DFT results

Formula	Space group	Functional	Remark	Top optical phonon [cm⁻¹]
YbScSi2	Amm2	GGA-PBE	without LO-TO splitting	384
HfO8V3	P-4m2	CHGNet 0.3.0 (machine-learned potential)	without LO-TO splitting	593